PdAu₃ (Fmmm, no. 69) by r²SCAN+SOC → calculated band gap Eg 0.00 eV
NiAlGe (F4̄3m, no. 216), +2.4% uniaxial strain along [110] by hybrid DFT (HSE06) (remark: without LO-TO splitting) → maximum zone-center phonon frequency (no LO-TO splitting) 295 cm-1
Zr6Si2P (P-62m), on the lattice of Zr6Al2P by DFT (r2SCAN) → ρ(300 K) 32.7 μΩ·cm
ZrGeO4 (Cmmm), -1.5% uniaxial strain along [100] by DD-r²SCANH → calculated smallest valence-to-conduction band gap at the same k-point 3.849 eV
BeInAlTeSe3 (P1), at 3 GPa by PBE0 → calculated smallest valence-to-conduction band gap at the same k-point 2.943 eV
Ti₄MoNi (P4/mmm, no. 123) by hybrid DFT (HSE06) → calculated band gap Eg 0.00 eV
Sr₄BiTe₂Br (I4/mmm, no. 139) by DFT (r2SCAN) (remark: without LO-TO splitting) → maximum zone-center phonon frequency (no LO-TO splitting) 127 cm-1
Ti₃SnO₈ (P4̄3m, no. 215), on the lattice of Zr3SnO8 by DFT-PBEsol → calculated band gap Eg 1.88 eV
Zr5C2N3 (P-6m2), on the lattice of Nb5C2N3 by HISS → density of states N(E) averaged over approximately EF ± 0.2 eV 0.272 states/eV per atom
Ti2CSi (P63/mmc) by mBEEF → calculated band gap Eg 0.00 eV
Be₂HgZn₃O₆ (P3m1, no. 156) by DFT-PBEsol → cell volume per atom 10.7 Å³ per atom
Rh₇Ga (Fm3̄m, no. 225) by OFR2 (remark: doubtful: it includes the strain energy of another functional's geometry) → enthalpy of formation -0.16 eV/atom